Mn(HSO4)2 (P21/c): calculated and measured properties

Density
- calculated, r²SCAN+U: 2.63 g/cm³
- experiment: 2.389 g/cm³ (298 K, pycnometry)

Formation energy
- calculated, r²SCAN+U: -1.554 eV/atom
- experiment: -458 kcal/mol, or -1.53 eV/atom (formation enthalpy, 298 K, solution calorimetry)